DFT results

formula	space group	system	measured	functional	remark	result
AsMg2P3Sn2	C2	-	-	r2SCAN+rVV10	-	lattice thermal conductivity in its best direction at 300 K by the Boltzmann equation in r2SCAN 16.09 W/(m K)
BMoO4	I41/amd	temperature: 300	-	Boltzmann equation in PET-OMat, on a structure that the potential relaxed and DFT didn't	-	share of the lattice thermal conductivity that is tunnelling between modes at 300 K by the Boltzmann equation in a learned potential 0.99 %; share of the heat-carrying phonons' scattering that is by four-phonon collisions at 300 K by the Boltzmann equation in a learned potential 2.1 %; free path beyond which half of the heat is carried at 300 K by the Boltzmann equation in a learned potential 121.9 nm; lattice thermal conductivity along a at 300 K by the Boltzmann equation in a learned potential 29.99 W/(m K); lattice thermal conductivity along b at 300 K by the Boltzmann equation in a learned potential 29.99 W/(m K); lattice thermal conductivity along c at 300 K by the Boltzmann equation in a learned potential 54.57 W/(m K)
Cu3In9Se14	P1	temperature: 300	-	r2SCAN	-	lattice thermal conductivity in its best direction at 300 K by the Boltzmann equation in r2SCAN 1.61 W/(m K); mean lattice thermal conductivity with one isotope of each element at 300 K by the Boltzmann equation in r2SCAN 1.50 W/(m K); share of the heat-carrying phonons' scattering that is by four-phonon collisions at 300 K by the Boltzmann equation in r2SCAN 9.4 %; free path beyond which half of the heat is carried at 300 K by the Boltzmann equation in r2SCAN 115.2 nm; lattice thermal conductivity along a at 300 K by the Boltzmann equation in r2SCAN 1.41 W/(m K); lattice thermal conductivity along b at 300 K by the Boltzmann equation in r2SCAN 1.55 W/(m K)
AsCuS2Sc2	R3m	-	-	r2SCAN	-	magnetic moment 0.00 μB per atom
antimony tritelluride	P-3m1	temperature: 300, bands: hse06, carriers: holes, doping: 19	-	strained cells' stresses (r2SCAN+rVV10)	-	longitudinal modulus, as AMSET was given it 51 GPa
HfZr2N4	R-3m	-	-	r2SCAN	-	shear modulus 78 GPa; Young's modulus 210 GPa
C19H52Br	Pmm2	-	-	r2SCAN, from the optical spectrum	-	plasma energy of the free electrons 1.99 eV
P4VW	Cm	-	-	r2SCAN	-	largest atomic moment 0.45 μB; magnetisation 0.08 T; size of the spin polarisation at Fermi level 6 %; lead of parallel spins over the best other order 9 meV per magnetic atom
FePtSb2Te2	P21	-	-	r2SCAN	-	volume 21.8 Å³ per atom
TcTeV(3 1 1) surface	F-43m	-	-	r2SCAN+rVV10	may be polar	surface energy 1.57 J/m²
Cl6RbV(2 0 -3) surface	C2/c	-	-	r2SCAN+rVV10	perhaps lowered by a distortion	surface energy 0.23 J/m²
NiAs-type baria	-	-	BaO (Fm-3m): density = 5.992 g/cm³, cohesive energy = 5.15 eV per atom (from formation heats)	r2SCAN	-	density 6.01 g/cm³; energy above competing phases 121 meV/atom; cohesive energy 5.07 eV/atom
Ag2CdGeS4	Pna21	-	-	r2SCAN	-	bulk modulus 59 GPa
Ir4Sn7Ge	P-43m	(111) surface	-	r2SCAN	-	surface energy 0.81 J/m²
BeO3Si	R-3c	-	-	DD-r2SCANH	-	calculated band gap 10.03 eV
NaCuB3Se	I4/mmm	-	-	r2SCAN	-	volume 13.3 Å³ per atom